Computed values

crystal & space group & system & theory & remark & result \\
\hline
PdV & Pmma & uniaxial strain ∥ [100]: +1.5% & rev-vdW-DF2 & without LO-TO splitting & maximum zone-center phonon frequency (no LO-TO splitting) 238 cm-1 \\
MoAl2 & P2/m & - & RPA@r²SCAN & - & ΔH$_f$ -0.10 eV atom⁻¹ \\